At the r²SCAN level, a complex of zinc substituting for gallium and tin substituting for gallium (ZnGa–SnGa) in monoclinic gallium(III) oxide (charge 0, on the Ga site with 6 O at 1.94 to 2.07 Å) shows a Bader effective charge of an individual O atom at a distance of 1.3 Å from the defect center of -1.29 e, a Bader effective charge of an individual O atom at a distance of 1.5 Å from the defect center of -1.30 e, a Bader effective charge of an individual O atom at a distance of 2.5 Å from the defect center of -1.29 e, a q_Bader(O) averaged over 3 atoms 2.6 Å from the defect center of -1.31 e, a Bader effective charge of an individual Ga atom at a distance of 2.8 Å from the defect center of 2.00 e and a q_Bader(O) averaged over 4 atoms 3.4 Å from the defect center of -1.30 e.

At the r²SCAN+rVV10 level, cubic zinc-blende AlN with 8.33% of the cations substituted by Sr and 8.33% by Sn (stress-free, one quasi-random Al40Sr4Sn4N48 cell) (remark: not checked against measurements) shows an energy above the wurtzite phase of 30.3 meV per formula unit.

At the r²SCAN with HSE06 band edges level, Er on In's site in InAl3P4 (P-43m) (an ordered alloy, in the growth that favours it most, with chemical potentials relative to the elements of -2.9 eV for Er and 0 eV for In) (remark: the defect may not keep this charge in a larger cell; the guest's 4f shell is frozen; not checked against measurements) shows a formation energy in the +1 charge state with the Fermi level at the valence band maximum of 2.40 eV and a formation energy in the -1 charge state with the Fermi level at the valence band maximum of 4.81 eV.

According to RPBE at r²SCAN's lattice, interstitial carbon (C(i)) in 3C-silicon carbide (3C polytype, charge +2, D2d symmetry, local vibrational mode: the 2nd highest of 2, an asymmetric Si-C-Si stretch, degenerate, in a phonon gap) (remark: its lab check passed, but had no case like this) has a harmonic frequency ω of 708 cm^-1.

According to r²SCAN ΔSCF on r²SCAN+rVV10 geometries, a C atom (bonded to 3 H and N) of intact adsorbed MeNH2 on Ru(0001) with 1 ML of H in fcc sites (coverage 0.99 per nm²) (remark: not checked against measurements) has a core-level C 1s binding-energy shift (relative to C bonded to 3 H and N in gaseous MeNH2, after adding the adsorbate-free surface's work function) of -0.69 eV, an initial-state part of the C 1s shift (relative to C bonded to 3 H and N in gaseous MeNH2, after adding the adsorbate-free surface's work function) of 1.54 eV and a final-state (screening) part of the C 1s shift (relative to C bonded to 3 H and N in gaseous MeNH2, after adding the adsorbate-free surface's work function) of -2.23 eV.

According to RPBE//r²SCAN+rVV10, the etch step (*N)2(*NH)Si(NH2) + HF(g) + H2O(g) → (*N)2SiF(NH2)···*NH2 + H2O(g) (HF adding across the Si-N back bond (to *NH), with H2O as the proton's relay) on β-Si3N4(0001) passivated by 6.0 NH2 and 6.0 NH per nm² (1.50 nm² cell) (remark: not checked against measurements) has a combined adsorption energy of the two reactant molecules before reaction (negative = exothermic) of -0.67 eV, a net reaction energy including product desorption, relative to the separated reactants of 1.05 eV, a reaction energy from the separated reactants to the separated products, at the best site found of 0.87 eV and a reaction energy to the adsorbed products, referenced to the separated reactants, excluding desorption of 0.85 eV.

According to PBEsol ΔSCF on r²SCAN+rVV10 geometries, a surface O atom (bonded to H and 2 Al, and to Al of the adsorbate; donating 2 H bonds to O; level with the adsorbate-free surface's top heavy atom; one of 2 alike) beside the adsorbed product of the step O-AlMeCl* + O3 → O-AlCl(OOOMe)* (earlier: AlMe2Cl monomer binds at O-H and loses Me as CH4) on hydroxylated α-Al2O3(0001) slab carrying 15.3 bridging OH groups per square nanometer of surface (coverage 0.73 per nm²) (remark: its lab check passed, but had no case like this; the product may have lower forms) has an O 1s core ionization energy (relative to the vacuum level of the surface with no adsorbate, calibrated using one experimental peak) of 536.44 eV and an O 1s chemical shift referenced to the substrate's own O 1s line of 2.10 eV.

According to RPBE//rev-vdW-DF2, the reaction Ir(C2H4)2(acac)* → Ir(C2H4)2* + acac* on Ir(211) precovered with 7.7 O per nm² (1.82 nm² cell, acac: acetylacetonate) (remark: the barrier may be too high, as the path starts above the reactants' lowest state; only an estimate, as no saddle converged) has a TS energy vs. gas-phase reactant of 2.91 eV and a change in transition-state energy from the clean surface, with both energies relative to the gas of 3.63 eV.

According to HISS, a complex of fluorine at an interstitial site and aluminum substituting for gallium (F(i)–Al(Ga)) in monoclinic IGZO (P2/m) (with its cations ordered, net spin 3 μB at charge +2 and 2 μB at charge +1) (remark: the same atoms are lower as another defect) has a total mass-weighted distortion ΔQ (+2/+1) of 3.93 amu^½ Å and a largest atom displacement on changing charge state, +2/+1 of 0.31 Å.

At the rev-vdW-DF2 level, F_ad on ScSi(010) (Sc termination) (axes c < a < b, 1.7 F atoms/nm², most stable site) shows a perpendicular height of fluorine measured from the outermost atoms of the clean surface of 1.61 Å, a d_min(F–Sc) of 2.14 Å and a Bader effective charge of F of -0.80 e.

According to LAK on r²SCAN geometries, an O atom (bonded to 1 In and 2 Ga at 1.83 to 2.18 Å) (the lower in coupling of 2 such) in amorphous In-Ga-Zn-O (In:Ga:Zn = 2:3:1) (defect-free, quenched sample 7) (remark: such values missed their lab check; a learned potential made the glass) has a ¹⁷O quadrupole coupling constant (C_Q) of 2.84 MHz.

According to RPBE, Cl diffusion along the Σ3 (112)[1-10] symmetric tilt grain boundary in fcc Rh (remark: the same calculation in r2SCAN missed its lab check) has a relative stability of substitutional Cl (energy above the lowest-energy Cl state there) of 0.00 eV, an energy of the Cl–vacancy complex on Rh sites above the most stable Cl configuration there of 0.59 eV and an energy of interstitial or interstitialcy Cl above the most favourable Cl configuration there of 0.95 eV.

According to RPBE at r²SCAN's lattice, a complex of hydrogen at an interstitial site and carbon substituting for nitrogen (H(i)–C(N)) in wurtzite aluminum nitride (charge +4, C1 symmetry, local vibrational mode: the 2nd highest of 4, a bend or wag of H across its bond to C) (remark: the structure may be metastable in r2SCAN) has a harmonic frequency ω of 1309 cm^-1.

At the r²SCAN+rVV10 level, the etch step CF4(g) → CF3 (on 3 Mo) + F (on 1 Mo) (CF4 breaking its C-F bond) on pristine β-Mo2N(001) (1.44 nm² cell) (remark: its electronic state is in doubt; r2SCAN+rVV10's magnetism here may be an artefact; the surface is metastable, as it has a lower form) shows a Bader charge of the reacting Mo atom at the transition state of 1.14 e, a Bader charge of the reacting C atom at the transition state of 2.24 e and a Bader charge of the reacting F atom at the transition state of -0.62 e.

At the HSE level, missing O atom with F added, near the boundary of amorphous Hf0.5Zr0.5O2 on amorphous SiO2 (0.3 Å into the amorphous Hf0.5Zr0.5O2 from interface 1) (remark: one site in one model) shows a net spin polarization N↑ − N↓ in charge state 0 of 1 μ_B, a distance from the F atom to its nearest bonded neighbor, Si, in the 0 charge state of 1.615 Å, a net atomic charge on the F atom from IAO population analysis, charge state 0 of -0.51 e and a highest Hirshfeld atomic spin density, on Zr, q = 0 of 0.54 μ_B.

At the harmonic transition-state theory on r²SCAN+rVV10//rev-vdW-DF2 level, the reaction HCOOH* → HCO* + OH* on Mo(110) precovered with 1.1 PhMe per nm² (1.75 nm² cell) (remark: the same calculation in rev-vdW-DF2 missed its lab check on clean surfaces' barriers) shows a log₁₀ of the forward rate constant kf (s⁻¹) at 200 °C of 10.3, a log₁₀ of the forward rate constant kf (s⁻¹) at 300 °C of 10.9, a log₁₀ of the forward rate constant kf (s⁻¹) at 400 °C of 11.3 and a log10 of the reverse rate coefficient in s⁻¹ per surface site at 300 °C, for unit coverages of the reacting species of -4.0.

At the HSE06 on r²SCAN+rVV10 geometries level, AlN (wurtzite), Mg content 8.33% and Hf content 8.33% of cation sites ((0001) film at +2% biaxial strain, one quasi-random Al40Mg4Hf4N48 cell, lowest unconstrained path found for polarization reversal in 48 formula units) shows a computed bandgap energy (at the transition state) of 3.78 eV.

According to transition-state theory on r²SCAN+rVV10, a single Au adatom on bare monoclinic HfO2(-111) (remark: this method missed its lab check on barriers) has a Γ_hop per path in the second easiest direction at 25 °C of 2300 s⁻¹, a Γ_hop per path in the second easiest direction at 100 °C of 160000 s⁻¹, a Γ_hop per path in the second easiest direction at 250 °C of 1.9e+07 s⁻¹ and a Γ_hop per path in the second easiest direction at 400 °C of 2.8e+08 s⁻¹.

At the r²SCAN level, an In atom (with a share of the trapped electrons; neighbours O at 2.08, 2.15 and 2.18 Å; nearest metal In at 2.85 Å; 2.3 Å from the defect) at an O vacancy holding one H (charge -1; as H on metal; the missing O was bonded to 1 In and 2 Ga; nearest metals Ga at 1.9 Å, Ga at 2.0 Å, In at 2.3 Å, In at 3.0 Å and Zn at 3.5 Å) in amorphous In-Ga-Zn-O (In:Ga:Zn = 2:1:1) (remark: not checked against measurements; a learned potential made the glass; it may ionize in a larger cell; metals trap two of the electrons, and in HSE06 such forms are almost never as stable as charge +1; without the cell's charged background, about 0.2 eV higher per unit of positive charge; with the core hole its sign may differ) shows a ΔEB(In 1s, initial state) with respect to the pristine-film In average of 0.10 eV and an In 1s binding energy shift without final-state effects, relative to the same atom in the absence of the defect of 0.02 eV.

According to r²SCAN, an Ni atom dissolved interstitially in amorphous La2Hf2O7 (charge +3, mean over cells' lowest sites) (remark: a learned potential made the glass) has a QB(Ni) of 1.40 e and a N↑ − N↓ of 3 μ_B.

According to HSE, an O vacancy in amorphous In-Si-Zn oxide (In:Si:Zn = 3:1:2) (mean over 3 sites with 2 In + 2 Zn around the O site) (remark: a learned potential made the glass; not checked against measurements; the RPA puts such levels lower in energy; leaves out sites that trap nothing; some of its traps are shallow in r2SCAN, and may ionise in a larger cell) has an EC − ε(+2/0) after any downhill hop in each charge state of -0.22 eV.

According to DD-RSH-CAM, B on As's site in luzonite Ga3AlAs4 (P-43m) (an ordered alloy) has a B–Ga nearest-neighbour bond length for charge -1 of 2.10 Å and an off-centre displacement of the B atom at charge -1 of 0.08 Å.

At the LAK with a full core hole on r²SCAN geometries level, an O atom (neighbours Ga at 1.82 Å (which has 4 O), Zn at 1.95 Å (4 O), Ga at 1.98 Å (5 O)) in amorphous In-Ga-Zn-O (In:Ga:Zn = 3:2:1) (defect-free, quenched sample 6, 1 eV broadening, energy scale calibrated to ZnO's measured peak) (remark: not checked against measurements; a learned potential made the glass) shows an O K-edge XAS peak cross-section (1st of 3 peaks) of 1.22 Mb, an oxygen K-edge photoabsorption cross section at peak 2 of 3 of 0.68 Mb and an O K-edge absorption cross section at the 3rd of 3 peaks of 0.35 Mb.

At the r²SCAN level, a Ga atom (bonded to 4 O; 3.52 Å from the defect) at an O vacancy holding one H (charge +1; as H on metal; the missing O was bonded to 2 Ga and 2 Zn; nearest metals Ga at 2.2 Å, Zn at 2.4 Å, Ga at 2.4 Å, Zn at 2.6 Å and Ga at 3.5 Å) in amorphous Ga-Zn oxide (Ga:Zn = 2:1) (remark: not checked against measurements; a learned potential made the glass; without the cell's charged background, about 0.2 eV higher per unit of positive charge; with the core hole its sign may differ) shows a ΔEB(Ga 1s, initial state) with respect to the pristine-film Ga average of -0.05 eV and a Ga 1s binding energy shift without final-state effects, relative to the same atom in the absence of the defect of 0.12 eV.